SiO2 on Si(001) (model 3), Si dangling bond (backed by three Si, a centre of the Pb family) with B in place of the Si (charge -1; spin moment 1 μB; 1.1 Å into the Si from the interface; nearest its centre are B at 0.0 Å, Si at 1.9 Å and Si at 2.0 Å) in a stack
functional: PBEsol on HSE06 geometries
remark: atoms' shifts narrowly missed their lab check; one small model of the interface
initial-state Si 2p binding-energy shift caused by the defect (one atom 1.9 Å from the defect's centre): -0.56 eV
initial-state Si 2p binding-energy shift caused by the defect (mean over 2 atoms 2.0 Å from the defect's centre): -0.41 eV
initial-state O 1s binding-energy shift caused by the defect (one atom 3.0 Å from the defect's centre): -0.44 eV
initial-state O 1s binding-energy shift caused by the defect (one atom 3.2 Å from the defect's centre): -0.42 eV
initial-state Si 2p binding-energy shift caused by the defect (one atom 3.4 Å from the defect's centre): -0.32 eV
initial-state Si 2p binding-energy shift caused by the defect (mean over 2 atoms 3.5 Å from the defect's centre): -0.30 eV